Calculated properties

Calculations on CaZrO3 in Amm2 (on the lattice of PbZrO3) with r2SCAN meta-GGA yield an absorption edge at α = 10 μm⁻¹ of 5.069 eV, a power reflection coefficient at 589 nm of 12.02 %, a n at 589 nm of 2.061, an extinction coefficient at 589 nm of 0.000, a n at 193 nm of 2.624 and an extinction coefficient at 193 nm of 1.416. When unstrained CaZrO3 (orthorhombic perovskite, Pnma) is measured, the refractive index is 2.06 (at 589 nm, greatest principal value).

Calculations on YScCu2Te4 in #10 with GW (G0W0@HSE06) yield an absorption edge at α = 10 μm⁻¹ of 2.023 eV, a power reflection coefficient at 589 nm of 38.27 %, a n at 589 nm of 4.126, an extinction coefficient at 589 nm of 0.678, a n at 193 nm of 2.067 and an extinction coefficient at 193 nm of 1.724.

With HSE06 hybrid DFT, we obtain for RbScGaF7 in #38 an absorption edge at α = 10 μm⁻¹ of 8.602 eV, a power reflection coefficient at 589 nm of 3.776 %, a n at 589 nm of 1.482, an extinction coefficient at 589 nm of 0.000, a n at 193 nm of 1.596 and an extinction coefficient at 193 nm of 0.000.

Calculations on Ba4O2TeSe in #38 (on the lattice of Sr4O2TeSe) with r2SCAN meta-GGA yield an absorption edge at α = 10 μm⁻¹ of 3.513 eV, a power reflection coefficient at 589 nm of 17.03 %, a n at 589 nm of 2.399, an extinction coefficient at 589 nm of 0.116, a n at 193 nm of 2.020 and an extinction coefficient at 193 nm of 1.377.

Calculations on KAlSiO4 in #82 (-1.5% biaxial strain in the (001) plane, other dimensions held) with mBJ yield an absorption edge at α = 10 μm⁻¹ of 9.581 eV, a power reflection coefficient at 589 nm of 2.998 %, a n at 589 nm of 1.419, an extinction coefficient at 589 nm of 0.000, a n at 193 nm of 1.493 and an extinction coefficient at 193 nm of 0.000. When unstrained KAlSiO4 (kaliophilite) is measured, the refractive index is 1.532 (at 589 nm).

Calculations on ordered Si1.5Ge0.5C3 in #8 with HSE06 hybrid DFT yield an absorption edge at α = 10 μm⁻¹ of 4.274 eV, a power reflection coefficient at 589 nm of 22.07 %, a n at 589 nm of 2.772, an extinction coefficient at 589 nm of 0.018, a n at 193 nm of 3.651 and an extinction coefficient at 193 nm of 1.061.

Calculations on PbFCl-type lanthanum fluorosulfide with M08-HX yield an absorption edge at α = 10 μm⁻¹ of 5.745 eV, a power reflection coefficient at 589 nm of 14.04 %, a n at 589 nm of 2.199, an extinction coefficient at 589 nm of 0.000, a n at 193 nm of 3.089 and an extinction coefficient at 193 nm of 0.251. As measured, it has a refractive index of 2.06 (tetragonal, PbFCl type, least principal value, immersion).

Calculations on GeAsS3 in #12 with r2SCAN+rVV10 yield an absorption edge at α = 10 μm⁻¹ of 2.221 eV, a power reflection coefficient at 589 nm of 36.76 %, a n at 589 nm of 4.073, a n at 193 nm of 1.542 and an extinction coefficient at 193 nm of 1.683. Experimentally, GeAsS3 (amorphous) has a refractive index of 2.28 (at 632.8 nm, after light exposure, film under 100 nm thick, ellipsometry).

Calculations on FrKScAgCl6 in #216 with DFT (PBEsol) yield an absorption edge at α = 10 μm⁻¹ of 3.959 eV, a power reflection coefficient at 589 nm of 12.10 %, a n at 589 nm of 2.067, an extinction coefficient at 589 nm of 0.000, a n at 193 nm of 2.000 and an extinction coefficient at 193 nm of 0.464.

Calculations on Zn3Se2Te in #119 (+3% uniaxial strain along [100]) with MN15-L yield an absorption edge at α = 10 μm⁻¹ of 3.104 eV, a power reflection coefficient at 589 nm of 23.44 %, a n at 589 nm of 2.867, an extinction coefficient at 589 nm of 0.158, a n at 193 nm of 1.894 and an extinction coefficient at 193 nm of 2.246.

Calculations on BeZn5S4Te2 in R3 with DFT (PBEsol) yield an absorption edge at α = 10 μm⁻¹ of 3.031 eV, a power reflection coefficient at 589 nm of 25.73 %, a n at 589 nm of 3.057, an extinction coefficient at 589 nm of 0.072, a n at 193 nm of 1.995 and an extinction coefficient at 193 nm of 2.437.

Calculations on Cu2HgGeS4 in #31 (at 12 GPa) with HSE06 hybrid DFT yield an absorption edge at α = 10 μm⁻¹ of 3.366 eV, a power reflection coefficient at 589 nm of 22.63 %, a n at 589 nm of 2.804, an extinction coefficient at 589 nm of 0.157, a n at 193 nm of 2.553 and an extinction coefficient at 193 nm of 1.667.

With SCAN, we obtain for CaPbMo2O8 in #82 an absorption edge at α = 10 μm⁻¹ of 3.330 eV, a power reflection coefficient at 589 nm of 16.97 %, a n at 589 nm of 2.401, an extinction coefficient at 589 nm of 0.000, a n at 193 nm of 2.264 and an extinction coefficient at 193 nm of 0.857.

With HSE06 hybrid DFT, we obtain for AlHf2NbO8 in I-4m2 an absorption edge at α = 10 μm⁻¹ of 5.677 eV, a power reflection coefficient at 589 nm of 10.97 %, a n at 589 nm of 1.990, an extinction coefficient at 589 nm of 0.000, a n at 193 nm of 2.525 and an extinction coefficient at 193 nm of 0.373.

Calculations on CuAsN2 in #43 (I-42d order) with r2SCAN meta-GGA yield an absorption edge at α = 10 μm⁻¹ of 2.046 eV, a power reflection coefficient at 589 nm of 29.98 %, a n at 589 nm of 3.330, an extinction coefficient at 589 nm of 0.525, a n at 193 nm of 2.245 and an extinction coefficient at 193 nm of 1.407.

With HSE06 hybrid DFT, we obtain for NaCaAs in #216 an absorption edge at α = 10 μm⁻¹ of 2.744 eV, a power reflection coefficient at 589 nm of 21.41 %, a n at 589 nm of 2.723, an extinction coefficient at 589 nm of 0.000, a n at 193 nm of 1.565 and an extinction coefficient at 193 nm of 1.722.